First-principles data

PET-OMAD-S (machine-learned potential) gives ScNb2B4 (Immm) a cell volume per atom of 10.5 Å³ per atom.

SevenNet-0 (machine-learned potential) gives a neutral Ga self-interstitial (Ga_i) in Ga6AlAs6Sb (R3m) (42-atom cell, from the pure elements) a defect formation energy of 1.57 eV.